Calculated properties

We ran r2SCAN+rVV10 on 1L-WSSe (S side down)/Sb(01-12) and found that its unrelaxed interfacial cleavage energy is 0.345 J m⁻², its equilibrium interlayer distance d_eq is 3.51 angstrom, its WF of the contact is 4.29 eV and its vacuum level shift on adding the 2D layer is -0.586 eV.